rev-vdW-DF2 predicts that *RuOF2 → *RuOF + *F over Ru(0001) has a breaking Ru-F bond distance at the TS of 2.99 Å, a ν_imag of the transition state (magnitude, slab frozen) of 74 cm^-1, a q_Bader(ads) at the TS of -1.17 e and a ZPE correction to the forward barrier of -0.02 eV.
rev-vdW-DF2 predicts that the elementary step RuF5* + AlH3* → AlH3F* + RuF4* on Al-terminated RuAl(100) has a breaking Ru-F bond distance at the TS of 2.73 Å, a F-Al bond length in the transition state (forming bond) of 4.08 Å, a ν_imag of the transition state (magnitude, slab frozen) of 192 cm^-1, a q_Bader(ads) at the TS of -3.59 e and a ZPE correction to the forward barrier of -0.03 eV.